DFT results

Task: estimate the r²SCAN+rVV10//rev-vdW-DF2 result for the dissociation of adsorbed SiCl4 into adsorbed SiCl3 and Cl on the F-covered, Si-terminated Mo3Si(110) surface (14.8 F nm⁻²) (cell cross-section 1.35 nm^2) (remark: the same calculation in rev-vdW-DF2 missed its lab check on clean surfaces' barriers; the layer has a lower arrangement that the search missed; the barrier may be too high, as the path starts above the reactants' lowest state; the surface itself rearranges; the layer rearranges into a higher form than its reference, and a lower one may exist; may include a further rebuilding of the surface; no saddle was found on the path; the clean surface's value is doubtful).
Answer: highest energy along the proposed pathway minus the clean-surface value, both relative to the gas phase 1.80 eV